Simulation summary

We ran r2SCAN + Boltzmann transport with a constant relaxation time on Zr5Ni4Al (P4/m, #83) (DFT-r2SCAN optimised crystal structure) (remark: this method missed its lab check on Hall coefficients for a constant mean free path) and found that its weak-field ordinary Hall coefficient at 295 K with the magnetic field along the a axis is 2.95 ×10⁻¹⁰ m³/C, its ordinary weak-field Hall coefficient at 295 K with the field along the c axis (negative for electron-like carriers) is 3.79 ×10⁻¹⁰ m³/C and its ordinary RH at 295 K (low-field limit, directional average, negative if electron-like) is 3.23 ×10⁻¹⁰ m³/C.

We ran r2SCAN + Boltzmann transport with a constant mean free path on D022 Al3V (I4/mmm, #139) (DFT-r2SCAN optimised crystal structure) (remark: this method missed its lab check; the mean Hall coefficient's sign depends on the scattering that is assumed; the bands' parts of the mean Hall coefficient nearly cancel, so unequal scattering could change even its sign) and found that its weak-field ordinary Hall coefficient at 295 K with the magnetic field along the a axis is -5.58 ×10⁻¹⁰ m³/C, its ordinary weak-field Hall coefficient at 295 K with the field along the c axis (negative for electron-like carriers) is 64.4 ×10⁻¹⁰ m³/C and its ordinary RH at 295 K (low-field limit, directional average, negative if electron-like) is 17.7 ×10⁻¹⁰ m³/C.

When NbNiAs2 (Pnma) (r2SCAN structure, axes b < a < c) is calculated with HSE06 + Boltzmann transport with a constant mean free path (remark: the same calculation in r2SCAN missed its lab check), the weak-field ordinary Hall coefficient at 295 K with the magnetic field along the a axis is 8.23 ×10⁻¹⁰ m³/C, the ordinary Hall coefficient for B ∥ b and ωcτ ≪ 1 at 295 K (RH < 0 for electrons) is 3.96 ×10⁻¹⁰ m³/C, the ordinary weak-field Hall coefficient at 295 K with the field along the c axis (negative for electron-like carriers) is -0.660 ×10⁻¹⁰ m³/C and the ordinary RH at 295 K (low-field limit, directional average, negative if electron-like) is 3.84 ×10⁻¹⁰ m³/C.

We ran HSE06 + Boltzmann transport with a constant mean free path on SrSn (Cmcm, #63) (relaxed using the r2SCAN functional, c the shortest axis and b the longest) (remark: the same calculation in r2SCAN missed its lab check; the mean Hall coefficient's sign depends on the scattering that is assumed; so anisotropic that a polycrystal's value can lie far from the mean) and found that its weak-field ordinary Hall coefficient at 295 K with the magnetic field along the a axis is -19.8 ×10⁻¹⁰ m³/C, its ordinary Hall coefficient for B ∥ b and ωcτ ≪ 1 at 295 K (RH < 0 for electrons) is 7.82 ×10⁻¹⁰ m³/C, its ordinary weak-field Hall coefficient at 295 K with the field along the c axis (negative for electron-like carriers) is -6.97 ×10⁻¹⁰ m³/C and its ordinary RH at 295 K (low-field limit, directional average, negative if electron-like) is -6.33 ×10⁻¹⁰ m³/C.

We ran PBEsol + Boltzmann transport with a constant mean free path on YIr2Si2 (P4/nmm, #129) (DFT-r2SCAN optimised crystal structure) (remark: the same calculation in r2SCAN missed its lab check; so anisotropic that a polycrystal's value can lie far from the mean) and found that its weak-field ordinary Hall coefficient at 295 K with the magnetic field along the a axis is 3.65 ×10⁻¹⁰ m³/C, its ordinary weak-field Hall coefficient at 295 K with the field along the c axis (negative for electron-like carriers) is 0.103 ×10⁻¹⁰ m³/C and its ordinary RH at 295 K (low-field limit, directional average, negative if electron-like) is 2.46 ×10⁻¹⁰ m³/C.

When Au2TiAl (Fm-3m, #225) (DFT-r2SCAN optimised crystal structure) is calculated with LAK + Boltzmann transport with a constant relaxation time (remark: the same calculation in r2SCAN missed its lab check on Hall coefficients for a constant mean free path; the lattice has imaginary phonons at 295 K in one or more functionals), the normal Hall coefficient at 295 K (low field, negative for n-type conduction) is -3.94 ×10⁻¹⁰ m³/C.

We ran r2SCAN + Boltzmann transport with electron-phonon scattering on ZrCu5 (F-43m) (remark: this method missed its lab check on Hall coefficients for a constant mean free path) and found that its normal Hall coefficient at 295 K (low field, negative for n-type conduction) is -0.667 ×10⁻¹⁰ m³/C and its phonon-limited μH(295 K) is 2.0 cm² V⁻¹ s⁻¹.

When Nb4AlC3 (P63/mmc) (r2SCAN structure) is calculated with PBEsol + Boltzmann transport with a constant relaxation time (remark: the same calculation in r2SCAN missed its lab check on Hall coefficients for a constant mean free path; so anisotropic that a polycrystal's value can lie far from the mean), the weak-field ordinary Hall coefficient at 295 K with the magnetic field along the a axis is -8.48 ×10⁻¹⁰ m³/C, the ordinary weak-field Hall coefficient at 295 K with the field along the c axis (negative for electron-like carriers) is -3.95 ×10⁻¹⁰ m³/C and the ordinary RH at 295 K (low-field limit, directional average, negative if electron-like) is -6.97 ×10⁻¹⁰ m³/C.

When Li2La2Ge3 (Cmcm) (r2SCAN structure, axes a < c < b) is calculated with PBEsol + Boltzmann transport with a constant relaxation time (remark: the same calculation in r2SCAN missed its lab check on Hall coefficients for a constant mean free path; a component's sign depends on the scattering that is assumed; so anisotropic that a polycrystal's value can lie far from the mean), the weak-field ordinary Hall coefficient at 295 K with the magnetic field along the a axis is 0.952 ×10⁻¹⁰ m³/C, the ordinary Hall coefficient for B ∥ b and ωcτ ≪ 1 at 295 K (RH < 0 for electrons) is 25.7 ×10⁻¹⁰ m³/C, the ordinary weak-field Hall coefficient at 295 K with the field along the c axis (negative for electron-like carriers) is 43.7 ×10⁻¹⁰ m³/C and the ordinary RH at 295 K (low-field limit, directional average, negative if electron-like) is 23.4 ×10⁻¹⁰ m³/C.

We ran PBEsol + Boltzmann transport with a constant mean free path on antiperovskite Sc3SnC (DFT-r2SCAN optimised crystal structure) (remark: the same calculation in r2SCAN missed its lab check) and found that its normal Hall coefficient at 295 K (low field, negative for n-type conduction) is -4.18 ×10⁻¹⁰ m³/C.

We ran r2SCAN with spin–orbit coupling + Boltzmann transport with a constant relaxation time on PtTe2 (P-3m1, #164) (DFT-r2SCAN optimised crystal structure) (remark: the same calculation in r2SCAN missed its lab check on Hall coefficients for a constant mean free path; without dispersion, so weakly bound layers or chains may lie too far apart) and found that its weak-field ordinary Hall coefficient at 295 K with the magnetic field along the a axis is -7.18 ×10⁻¹⁰ m³/C, its ordinary weak-field Hall coefficient at 295 K with the field along the c axis (negative for electron-like carriers) is -6.07 ×10⁻¹⁰ m³/C and its ordinary RH at 295 K (low-field limit, directional average, negative if electron-like) is -6.81 ×10⁻¹⁰ m³/C.

We ran PBEsol + Boltzmann transport with a constant mean free path on CuAl2-type Zr2Rh (DFT-r2SCAN optimised crystal structure) (remark: the same calculation in r2SCAN missed its lab check; the lattice has imaginary phonons at 295 K in one or more functionals) and found that its weak-field ordinary Hall coefficient at 295 K with the magnetic field along the a axis is 1.49 ×10⁻¹⁰ m³/C, its ordinary weak-field Hall coefficient at 295 K with the field along the c axis (negative for electron-like carriers) is -2.05 ×10⁻¹⁰ m³/C and its ordinary RH at 295 K (low-field limit, directional average, negative if electron-like) is 0.308 ×10⁻¹⁰ m³/C.